Simulation summary

With r2SCAN+rVV10, we obtain for Al(100) deposited on tetragonal GeO₂(100) (remark: this method failed a lab check: work of separation) an ideal work of separation (W_sep) of 3.13 J m-2.
With r2SCAN+rVV10, we obtain for MnSb(101̄0) deposited on CaS(100) (remark: this method failed a lab check: work of separation) an ideal work of separation (W_sep) of 0.275 J m-2.
With r2SCAN+rVV10, we obtain for CuMnAs(100) deposited on Cu₃AsS₄(010) (remark: this method failed a lab check: work of separation) an ideal work of separation (W_sep) of 1.73 J m-2.
Calculations on Ti₅Se₄(100) deposited on SiGe(110) with r2SCAN+rVV10 (remark: this method failed a lab check: work of separation) yield an ideal work of separation (W_sep) of 1.17 J m-2.
With r2SCAN+rVV10, we obtain for Ti(101̄1) deposited on Bi₁₂GeO₂₀(110) (remark: this method failed a lab check: work of separation) an ideal work of separation (W_sep) of 3.84 J m-2.
Calculations on MgCl₂(0001) deposited on Rb₂ZnCl₄(001) with r2SCAN+rVV10 yield an ideal work of separation (W_sep) of 0.169 J m-2, a minimum distance across the interface d_min of 3.30 Å and an interface dipole of 0.103 eV.
Calculations on PdCoO₂(0001) deposited on NbO(100), lattice match 4 with r2SCAN+rVV10 yield an ideal work of separation (W_sep) of 5.18 J m-2, a minimum distance across the interface d_min of 2.25 Å and a CPD of 0.997 eV.
Calculations on Fm-3m KCl(100) on Fm-3m Na2S(110) with r2SCAN+rVV10 yield an ideal work of separation (W_sep) of 0.464 J m-2, a minimum distance across the interface d_min of 2.88 Å and an interface dipole of -0.779 eV.
With r2SCAN+rVV10, we obtain for ZnSe(110) deposited on ScAlO₃(100) an ideal work of separation (W_sep) of 0.549 J m-2, a minimum distance across the interface d_min of 1.98 Å and an interface dipole of 0.808 eV.
With r2SCAN+rVV10, we obtain for RuO₂(110) deposited on NbO(110), lattice match 2 an ideal work of separation (W_sep) of 3.52 J m-2, a minimum distance across the interface d_min of 1.90 Å and a CPD of 3.21 eV.
With r2SCAN+rVV10, we obtain for bcc W(110) deposited on rhombohedral LaAlO₃(101̄4) (remark: this method failed a lab check: work of separation) an ideal work of separation (W_sep) of 1.85 J m-2.
With r2SCAN+rVV10, we obtain for MgCl₂(0001) deposited on CoF₂(100) an ideal work of separation (W_sep) of 0.198 J m-2, a minimum distance across the interface d_min of 3.03 Å and an interface dipole of -0.233 eV.